The (10-12) surface of Ti₂MnFe₃ [P6₃/mmc] was studied in r2SCAN, where its work function Φ equals 3.79 eV.

The (001) surface of Ti₂ZnN [Cmcm] was studied in r2SCAN, where its work function Φ equals 3.85 eV.

Within r2SCAN, the (106) surface of Au₂RhIn [P4/mmm] is found to have a work function Φ of 4.84 eV.

The (01-18) surface of Y4GeS3 [R-3m] was studied in r2SCAN, where its work function Φ equals 2.84 eV.